Cd3HgTe4 [Pmm2]
functional: MS1
remark: doubtful: it includes the strain energy of another functional's geometry
energy relative to the I-42m order: -0.478 meV/atom

Pd3Co2AgIn2 [R3m]
functional: r²SCAN
volume: 15.8 Å³/atom